According to LAK on r²SCAN geometries, a Ga atom (bonded to 4 O and 1 H; to 4 O without the defect; 1.87 Å from the defect) at an O vacancy holding two H (charge 0; as two H on metals; the missing O was bonded to 3 In and 1 Zn; nearest metals Zn at 2.1 Å, In at 2.2 Å, In at 2.3 Å, In at 2.5 Å and Zn at 3.1 Å) in amorphous In-Ga-Zn oxide (In:Ga:Zn = 4:2:3) (remark: such values missed their lab check; a learned potential made the glass) has a ⁷¹Ga C_Q of -7.2 MHz.

According to HSE06 on r²SCAN geometries, a Ga atom (bonded to 5 O at 1.81 to 2.28 Å) in amorphous InGaZnO4 of low density (5.53 g/cm³) (defect-free, quenched sample 7) (remark: such values missed their lab check; a learned potential made the glass) has a ⁷¹Ga C_Q of -17.3 MHz.

At the r²SCAN level, a Ga atom (bonded to 4 O; 3.74 Å from the defect) at an O vacancy holding one H (charge -1; as H on metal; the missing O was bonded to 1 In, 1 Ga and 2 Zn; nearest metals Zn at 1.4 Å, Ga at 1.6 Å, Zn at 2.3 Å, In at 2.4 Å and Ga at 3.4 Å) in a-In–Ga–Zn–O with cation ratio In:Ga:Zn = 1:3:2 (remark: such values missed their lab check; a learned potential made the glass; it may ionize in a larger cell; metals trap two of the electrons, and in HSE06 such forms are almost never as stable as charge +1) shows a ⁷¹Ga C_Q of -10.8 MHz and a η (EFG) of 0.84.

At the HSE06 on r²SCAN geometries level, a Ga atom (bonded to 5 O; to 4 O without the defect; 2.90 Å from the defect) at an O vacancy (charge +2; the missing O was bonded to 3 Ga; nearest metals Ga at 1.9 Å, Ga at 2.0 Å, Ga at 2.1 Å, Ga at 2.7 Å and Ga at 2.9 Å) in Ga$_2$O$_3$ in the amorphous phase (remark: such values missed their lab check; a learned potential made the glass) shows a ⁷¹Ga C_Q of -14.6 MHz.

According to r²SCAN with semicore states, a Ga atom (bonded to 4 O at 1.84 to 2.00 Å) in amorphous In-Ga-Zn oxide (In:Ga:Zn = 2:3:1) (defect-free, quenched sample 1) (remark: such values missed their lab check; a learned potential made the glass; the sign means little, as η is near 1) has a ⁷¹Ga C_Q of -19.5 MHz.

According to r²SCAN, a Ga atom (bonded to 5 O; 2.93 Å from the defect) at interstitial H (charge -1; as a hydroxyl; nearest metals Ga at 2.5 Å, Ga at 2.6 Å, Ga at 2.6 Å, Ga at 2.6 Å and In at 2.6 Å) in a-In–Ga–Zn–O with cation ratio In:Ga:Zn = 1:2:1 (remark: such values missed their lab check; a learned potential made the glass; metals trap two of the electrons, and in HSE06 such forms are almost never as stable as charge +1) has a ⁷¹Ga C_Q of -10.3 MHz and a η (EFG) of 0.62.

At the r²SCAN level, a Ga atom (bonded to 4 O; 2.41 Å from the defect) at interstitial H (charge +1; as a hydroxyl; nearest metals Zn at 2.3 Å, Ga at 2.4 Å, Ga at 2.7 Å, Zn at 2.8 Å and Zn at 3.2 Å) in amorphous In-Ga-Zn oxide (In:Ga:Zn = 1:1:4) (remark: such values missed their lab check; a learned potential made the glass; includes a lasting rearrangement of the glass) shows a ⁷¹Ga C_Q of 10.5 MHz and a η (EFG) of 0.52.